Formula  Symmetry  Case  Method  Remark  Result
Mg3TeO6  R-3  temperature: 600  Boltzmann equation in PET-MAD, on a structure that the potential relaxed and DFT didn't  -  orientationally averaged κ_ph at T = 600 K from the BTE with MLIP force constants 3.97 W m-1 K-1; κ_L along the highest-κ_L direction (BTE, MLIP, 600 K) 4.09 W m-1 K-1; κ_L along the lowest-κ direction at 600 K (MLIP, BTE) 3.73 W m-1 K-1; highest-to-lowest directional ratio of lattice thermal conductivity κ_l at 600 K obtained by solving the BTE with a machine learning potential (MLP) 1.10; average isotopically pure lattice thermal conductivity at 600 K (BTE, machine-learning potential) 3.99 W m-1 K-1; mode-averaged relative phonon linewidth ⟨Γ/ω⟩ (MLFF + BTE, 600 K) 3.90 %
MnCoGe  P63mc  temperature: 600  Boltzmann equation in PET-OMat, on a structure that the potential relaxed and DFT didn't  without scattering by electrons or spins; metallic, and in good metals electrons carry most of the heat; the lattice part leaves out scattering by electrons, so may be too high  orientationally averaged κ_ph at T = 600 K from the BTE with MLIP force constants 2.61 W m-1 K-1; κ_L along the highest-κ_L direction (BTE, MLIP, 600 K) 2.74 W m-1 K-1; κ_L along the lowest-κ direction at 600 K (MLIP, BTE) 2.35 W m-1 K-1; highest-to-lowest directional ratio of lattice thermal conductivity κ_l at 600 K obtained by solving the BTE with a machine learning potential (MLP) 1.17; average isotopically pure lattice thermal conductivity at 600 K (BTE, machine-learning potential) 2.63 W m-1 K-1; κ_L along a at 600 K (MLIP, BTE) 2.74 W m-1 K-1
Sc2O3  Ia-3  temperature: 600  Boltzmann equation in PET-MAD, on a structure that the potential relaxed and DFT didn't  -  orientationally averaged κ_ph at T = 600 K from the BTE with MLIP force constants 6.41 W m-1 K-1; κ_L along the highest-κ_L direction (BTE, MLIP, 600 K) 6.41 W m-1 K-1; κ_L along the lowest-κ direction at 600 K (MLIP, BTE) 6.41 W m-1 K-1; highest-to-lowest directional ratio of lattice thermal conductivity κ_l at 600 K obtained by solving the BTE with a machine learning potential (MLP) 1.00; average isotopically pure lattice thermal conductivity at 600 K (BTE, machine-learning potential) 6.41 W m-1 K-1; mode-averaged relative phonon linewidth ⟨Γ/ω⟩ (MLFF + BTE, 600 K) 3.20 %